DFT results

At the OFR2 level, Sn substituting for Ga in Nb4GaC2P (P-6m2) (1 in 4) shows a density of states N(E) averaged over approximately E$_F$ ± 0.4 eV of 0.404 states/eV per atom.